DFT results

| Compound | Symmetry | Functional | Result |
|---|---|---|---|
| ThPa₂Pu₃P₆ | C2/m, no. 12 | r2SCAN | d_NN(Pa–P) 2.81 angstrom; d_NN(Pu–P) 2.82 angstrom; d_NN(Th–P) 2.89 angstrom |
| C16H10Fe2N2O5S | P-1 | r2SCAN+rVV10 | d_NN(H–C) 1.08 angstrom; d_NN(C–O) 1.15 angstrom; d_NN(N–C) 1.34 angstrom; d_NN(Fe–C) 1.74 angstrom; d_NN(C–S) 1.81 angstrom |